solid Zr(C7H13N2)2(NMe2)2 (C7H13N2 has SMILES CN=C(C)C=C(C)[N-]C), molecular crystal, space group P21/c, 4 formula units per primitive cell by rev-vdW-DF2 -> mean Zr-N bond length 2.228 Å, shortest intermolecular H-H contact 2.09 Å, shortest intermolecular C-H contact 2.78 Å, shortest intermolecular C-C contact 3.49 Å